DFT results

At the DFT-r2SCAN level, PdAu4Zn5 [P4/mmm] shows a formation energy from the elements of -0.30 eV/atom.
At the DFT-r2SCAN level, Nb3Mn8Ga [P3m1] shows a formation energy from the elements of -0.04 eV/atom.
At the DFT-r2SCAN level, Co3PdAl4 [P4/mmm] shows a formation energy from the elements of -0.61 eV/atom.
At the DFT-r2SCAN level, La2YbNbO6 [P21/c] shows a formation energy from the elements of -3.38 eV/atom.
According to DFT-r2SCAN, Pb10ZnCr6Si2O32F2 [P-1] has a formation energy from the elements of -1.90 eV/atom.
At the DFT-r2SCAN level, Ba2Pt4AgSn3 [P-4m2] shows a formation energy from the elements of -0.74 eV/atom.
At the DFT-r2SCAN level, Ca2YPd2 [P4/mbm] shows a formation energy from the elements of -0.61 eV/atom.
According to r2SCAN+rVV10, Cs8AuCl3 [C2/m] has a formation energy from the elements of -1.16 eV/atom.